Computed values

Q: What does r²SCAN give for Ti₂HfCN₂ in P3m1?
A: The formation energy is -1.68 eV/atom.

Experimentally, InN (P63mc) has a formation enthalpy of -4.2 kcal/mol (298 K).
Task: estimate the PET-OMat-S (machine-learned potential) result for InN in P63/mmc.
Answer: formation energy 0.49 eV/atom

Task: estimate the r2SCAN+D3(BJ) result for In₈Se₇S in Pm.
Answer: formation energy -0.67 eV/atom

Task: estimate the GGA-PBE result for Sr₂HfTiO₆ in Pmm2 (remark: doubtful: it includes the strain energy of another functional's geometry).
Answer: formation energy -3.26 eV/atom

Q: What does PET-OMAD-S (machine-learned potential) give for ZrHf₄N₅ in Immm?
A: The formation energy is -1.95 eV/atom.

Task: estimate the PET-OMAD-S (machine-learned potential) result for NaLiS₂ in P6₃/mmc.
Answer: formation energy -0.90 eV/atom

Task: estimate the GGA-PBEsol result for Hf₄W₂SiGeO₁₆ in P4̄m2.
Answer: formation energy -2.58 eV/atom

Task: estimate the optB88-vdW result for BiGaN2 in R-3m.
Answer: formation energy 0.50 eV/atom

Task: estimate the PET-OMAD-S (machine-learned potential) result for Ga₂Al₄NP₅ in P3m1.
Answer: formation energy -0.45 eV/atom

Q: What does PET-OMat-S (machine-learned potential) give for Ag3Cu2NiSn2 in Pm?
A: The formation energy is 0.04 eV/atom.

Task: estimate the GGA-PBE result for Ti2Pd3Ni3 in P63/mmc.
Answer: formation energy -0.51 eV/atom

Q: What does PET-OMat-S (machine-learned potential) give for Al₄PSb₃ in Cmmm (remark: doubtful: it relaxed to a cell whose proportions differ from the given one's by over 8%)?
A: The formation energy is 0.17 eV/atom.